Q: What does HSE06 give for NaSrSnRuO6 (P21)?
A: The calculated VBM–CBM gap is 1.77 eV.

Task: estimate the DD-RSH-CAM result for rhombohedral Ca2K2NClF2 (#166).
Answer: calculated VBM–CBM gap 4.14 eV